DFT results

C in Fd-3m, #227, Ag_{C}, net spin 1 μB at charge +2 and 2 μB at charge +1 by DFT (r2SCAN) (remark: the spin is unsure; the carrier changes its orbital on the way; such barriers missed their lab check, and real ones can be far lower) => non-radiative hole-capture barrier by Marcus theory, starting from charge state +1 0.00 eV
4H-SiC in P63mc, S on C's site next to a vacancy of Si, on the hexagonal site of Si and the quasi-cubic site of C, net spin 1 μB at charge +1 and 2 μB at charge 0 by hybrid DFT (HSE06) (remark: the spin is unsure; may be a broken-symmetry spin state; such barriers missed their lab check, and real ones can be far lower) => electron capture barrier from Marcus theory (initial charge state +1) 1.67 eV, classical thermal barrier for hole capture from the 1D configuration-coordinate model, starting charge state 0 0.60 eV, non-radiative hole-capture barrier by Marcus theory, starting from charge state 0 0.76 eV
alpha-quartz O2Si in P3_221, #154, Zr_{Si}–S_{O} center, net spin 0 μB at charge +2 and 1 μB at charge +1, in a metastable form at charge +2 by HISS (remark: it has rearranged away from the named sites; a lower electronic state was found; one vibration describes it poorly; such barriers missed their lab check, and real ones can be far lower) => electron capture barrier from Marcus theory (initial charge state +2) 1.48 eV, classical thermal barrier for hole capture from the 1D configuration-coordinate model, starting charge state +1 0.33 eV, non-radiative hole-capture barrier by Marcus theory, starting from charge state +1 0.24 eV
GaN, N_{i}–Sc_{Ga} center, net spin 2 μB at charge +1 and 1 μB at charge 0 by DD-r2SCAN (remark: such barriers missed their lab check, and real ones can be far lower) => electron capture barrier from Marcus theory (initial charge state +1) 0.17 eV, classical thermal barrier for hole capture from the 1D configuration-coordinate model, starting charge state 0 0.16 eV, non-radiative hole-capture barrier by Marcus theory, starting from charge state 0 0.05 eV